First-principles data

Task: estimate the LAK on r2SCAN geometries result for an O atom (bonded to 1 In, 1 Ga and 1 Zn; 3.62 Å from the defect) at interstitial H (charge -1; as H on metal; nearest metals In at 1.8 Å, Ga at 3.0 Å, Ga at 3.0 Å, In at 3.0 Å and Zn at 3.1 Å) in InGaZnO4 in a low-density amorphous state at 4.75 g/cm³ (remark: such values missed their lab check; a learned potential made the glass; usually not the lowest form at this charge).
Answer: quadrupole coupling C_Q of ¹⁷O -3.88 MHz

Q: What does RPBE ΔSCF on r2SCAN+rVV10 geometries give for a C atom (bonded to 3 H and C; one of 2 alike) of intact adsorbed HNEt2 on bare (110) face of NiAl (adsorbed at an areal density of 1.08/nm²) (remark: not checked against measurements; the hole is probably overscreened in this small cell)?
A: The core-level C 1s binding-energy shift (relative to C bonded to 3 H and C in gaseous HNEt2, after adding the adsorbate-free surface's work function) is -0.63 eV.

Task: estimate the LDA on rescaled PBEsol geometries result for the crystal surface cut parallel to the (3 3 -1) plane of Cu (space group Fm-3m) (miscut from (110), without reconstruction) (remark: not checked against measurements).
Answer: surface energy 2.04 J/m²

Task: estimate the rev-vdW-DF2 result for an ordered monolayer of the silanetriol C12H25F3O3Si (O-H* + R-Si(OH)3 → O-Si(OH)2R* + H2O, R = 12,12,12-trifluorododecyl) on (0001) face of α-quartz (SiO2) carrying 9.7 geminal silanol groups per square nanometre (remark: this kind of calculation missed its lab check; the silanes aren't cross-linked; at one density or more, includes a rearrangement of the surface).
Answer: packing density with the lowest energy per molecule (out of 3.25 and 4.87) 3.25 molecules/nm²

Q: What does LC-ωPBE-D3(BJ)/SMD//B3LYP-D4 give for the aqueous cleavage of the Si-O bond of Si(CH3)(OH)2-OSiH3 (a cluster model of a low-k organosilicate) by HF2⁻ (3 further explicit waters, etchant at 1 mol/L, associative path) (remark: this method missed its lab check)?
A: The Gibbs energy barrier at 25 °C (largest rise from the reactants or any minimum reached first) is 65.1 kJ/mol and the log10 of the Eyring rate per bond in s⁻¹ (25 °C, 1 mol/L of etchant) is 1.4.

Q: What does r2SCAN+rVV10//rev-vdW-DF2 give for RuCp2 adsorbed on Ru(0001) precovered with 3.8 NH per nm² (slab cell with a surface area of 1.59 nm²) (remark: the same calculation in rev-vdW-DF2 missed its lab check on clean surfaces)?
A: The adsorption energy (negative if bound) is -0.89 eV.

Q: What does DD-r2SCAN give for C on N's site in beta-Si3N4 (space group P63/m) (in its lowest form at each charge) (remark: not checked against measurements)?
A: The relaxation volume (charge -1, Fermi level at the valence band top) is 3.7 Å³, the relaxation volume (charge -1, Fermi level at the conduction band bottom) is 1.4 Å³, the slope of the formation energy with tensile biaxial strain in the (001) plane (charge -1, Fermi level at the valence band top) is -64 meV/%, the slope of the formation energy with tensile strain under uniaxial stress along [100] (charge -1, Fermi level at the valence band top, minimum over orientations) is -50 meV/% and the slope of the formation energy with tensile strain under uniaxial stress along [100] (charge -1, Fermi level at the valence band top, maximum over orientations) is 43 meV/%.

Q: What does DFT-r2SCAN give for a Zn atom (neighbours O at 1.88, 1.91 and 1.97 Å; nearest metal Ga at 2.88 Å; 2.0 Å from the defect) at an O vacancy (charge +1; the missing O was bonded to 1 Ga and 3 Zn; nearest metals Ga at 1.6 Å, Zn at 2.0 Å, Zn at 2.1 Å, Zn at 2.3 Å and Zn at 3.3 Å) in amorphous multicomponent oxide with In, Ga and Zn cations in a mole ratio of 1:1:2 (remark: not checked against measurements; a learned potential made the glass; the isotropic part lacks core polarization; this form is never the stable one in HSE06)?
A: The isotropic ⁶⁷Zn hyperfine coupling is 20.1 MHz, the principal ⁶⁷Zn hyperfine value (smallest in size) is 12.5 MHz, the principal ⁶⁷Zn hyperfine value (middle in size) is 17.9 MHz and the principal ⁶⁷Zn hyperfine value (largest in size) is 30.0 MHz.